Within PBE, intermetallic Al2CuSn in C2/m, monoclinic (pressurized to 0.5 GPa) is found to have a density of electronic states g(E) within roughly 0.2 eV on either side of the Fermi level of 0.408 states/eV per atom and a ⟨v_F⟩ of 10.48 10⁵ m/s.
Within r²SCAN, TiZrVSi6 (titanium zirconium vanadium silicide) in P2, monoclinic is found to have a ρ_calc of 4.591 g/cm^3, a mean nearest-neighbor separation of 2.542 angstrom, a unit-cell edge length a of 4.736 angstrom, a unit cell dimension b of 6.584 angstrom, a cell parameter along the c axis of 4.767 angstrom and a lattice angle β of the conventional cell of 119.3 deg.